DFT results

crystal  space group  theory  remark  net moment [μB/atom]
BaTeF  Cmce, no. 64  r2SCAN meta-GGA  -  0.00
K₂NiF₆  P6₃mc, no. 186  r2SCAN meta-GGA  -  0.00
LaGe  Cmcm  r2SCAN meta-GGA  -  0.00
BeB₂CN₄  I4̄, no. 82  r2SCAN meta-GGA  -  0.00
TcTe₂  C2/m, no. 12  vdW-DF3-opt2  -  0.00
Zr₃Nb₄Zn₂  I4/mmm, no. 139  r2SCAN meta-GGA  -  0.00
La₄Bi₂Mn₂O₄Te  I4/mmm, no. 139  HSE06 hybrid DFT  -  0.00
YZr₃In₂  P4/mmm, no. 123  r2SCAN meta-GGA  the magnetic order is undecided  0.02
alpha-PbO2-type TiO₂  -  r2SCANh  -  0.00
2H-CuGaO₂  P6₃/mmc, no. 194  r2SCAN+U  -  0.00
Y₃Al₃Cr₂O₁₂  Ia3̄d, no. 230  r2SCAN meta-GGA  the magnetic order is undecided  0.30
BaAcH₄  P4/mmm, no. 123  r2SCAN meta-GGA  the magnetic order is undecided  0.05